Calculated properties

Calculations on La2Cm4O9 (space group P31m) with r2SCAN yield a maximum local moment m_max of 6.35 Bohr magnetons, a magnetisation μ0M of 0.00 T and a ferromagnetic stabilization energy relative to the lowest competing magnetic order of -18 meV per magnetic atom.
Calculations on monoclinic TlMnO(OH)3 (space group C2) with r2SCAN+U+rVV10 yield a maximum local moment m_max of 2.45 Bohr magnetons, a magnetisation μ0M of 0.00 T and a ferromagnetic stabilization energy relative to the lowest competing magnetic order of -77 meV per magnetic atom.
Calculations on orthorhombic InCr3Se2S4 (space group Imm2) with r2SCAN (remark: the magnetic order is undecided) yield a maximum local moment m_max of 2.90 Bohr magnetons, a magnetisation μ0M of 0.51 T and a ferromagnetic stabilization energy relative to the lowest competing magnetic order of 0.0 meV per magnetic atom.
Calculations on orthorhombic Ho3NiGe2 (space group Pnma) with r2SCAN (remark: 4f moments left out) yield a maximum local moment m_max of 0.08 Bohr magnetons, a magnetisation μ0M of 0.07 T and a modulus of the electron spin polarization P(EF) of 2 %.
With r2SCAN, we obtain for URhC2 (space group P4/nmm) a maximum local moment m_max of 1.41 Bohr magnetons, a magnetisation μ0M of 0.00 T, a modulus of the electron spin polarization P(EF) of 0.0 % and a ferromagnetic stabilization energy relative to the lowest competing magnetic order of -24 meV per magnetic atom.
Calculations on tetragonal Fe2CoZnC (space group P4/mmm) with PBE yield a maximum local moment m_max of 1.33 Bohr magnetons, a magnetisation μ0M of 0.71 T, a modulus of the electron spin polarization P(EF) of 61 % and a ferromagnetic stabilization energy relative to the lowest competing magnetic order of 39 meV per magnetic atom.
Calculations on monoclinic Li3Ni2RuO6 (space group C2/m) with r2SCAN+U yield a maximum local moment m_max of 1.66 Bohr magnetons, a magnetisation μ0M of 0.00 T and a ferromagnetic stabilization energy relative to the lowest competing magnetic order of -25 meV per magnetic atom.
With r2SCAN+U, we obtain for triclinic NiCrVO7 (space group P1) (remark: the magnetic order is undecided) a maximum local moment m_max of 1.04 Bohr magnetons, a magnetisation μ0M of 0.09 T and a ferromagnetic stabilization energy relative to the lowest competing magnetic order of -1 meV per magnetic atom.